PBE0 run on monoclinic HfO2, N substituting for O paired with an O vacancy defect (NO–VO) (remark: the host may rearrange around N_O–v_O(+5); the host may rearrange around N_O(+3)) finished: binding energy (positive if they attract) (N_O(+3) + v_O(+2) → N_O–v_O(+5)) = -0.60 eV
PBE0 run on monoclinic ZrO2 in P21/c, Ca on Zr's site next to La on Zr's site (remark: the host may rearrange around Ca_Zr–La_Zr(+2); the host may rearrange around Ca_Zr(0); the host may rearrange around La_Zr(+2)) finished: binding energy (positive if they attract) (Ca_Zr(0) + La_Zr(+2) → Ca_Zr–La_Zr(+2)) = 0.81 eV